MoVCl₆ (P3̄1m), cell parameters taken from VMoBr₆ / hybrid DFT (HSE06) / total magnetic moment per atom: 0.62 μ_B/atom